Calculated properties

| Compound | Space group | System | lab value | Method | Remark | Result |
|---|---|---|---|---|---|---|
| AlGa₂PAs₂ | P3m1 | neutral interstitial Cu atom (Cuᵢ), 24 atoms per supercell | - | PBE0 | - | computed energy gap between occupied and unoccupied states 0.000 eV |
| In2Ga3P5 | R3m | (11-20) surface, 4.0 Å film | - | DFT-PBEsol | - | mean nearest-neighbour (NN) spacing 2.347 angstrom; extent of the slab's atomic coordinates along the surface normal 2.754 angstrom; closest atom–atom distance 2.281 angstrom |
| tetragonal rutile stannic oxide(001) surface | - | 8.1-Å-thick slab | SnO2 (P42/mnm): electron affinity 4.8 eV | PBE+D3(BJ) | - | conduction band minimum below the vacuum level 6.07 eV |
| InS | Pnnm | Pb substituting for In, 6.25% Pb | undoped InS (orthorhombic, Pnnm): band gap 1.9 eV | r²SCAN+rVV10 | - | computed widest band gap in the vicinity of the Fermi level 0.425 eV; computed energy gap between occupied and unoccupied states 0.000 eV |
| TaMgN₂ | - | (110) film, around 9 Å thick, {100} surface in the parent cubic setting | - | DFT-PBEsol | - | lattice constant a 4.254 angstrom; b-axis lattice constant 4.352 angstrom; mean nearest-neighbour (NN) spacing 2.110 angstrom; thickness excluding van der Waals radii 6.662 angstrom |
| Be3ZnO4 | Amm2 | (010) surface, 10.2 Å film | - | DFT (LDA) | doubtful: it includes the strain energy of another functional's geometry | surface formation energy 3.89 J m⁻² |
| PbSi₃C₄ | P3m1 | - | - | PET-OMat-S (machine-learned potential) | without LO-TO splitting | ω_max(Γ) 878 cm^-1 |
| Ga₄SeS₅ | P1 | - | - | PET-MAD-S 1.6+D3(BJ) (machine-learned potential) | - | volume 21.7 Å³ per atom |